{"compound": "Mg4MnSe4Te", "space_group": "I-4, No. 82", "method": "PBEsol", "lowest optical phonon at the zone centre (negative if imaginary) [cm⁻¹]": 68.08}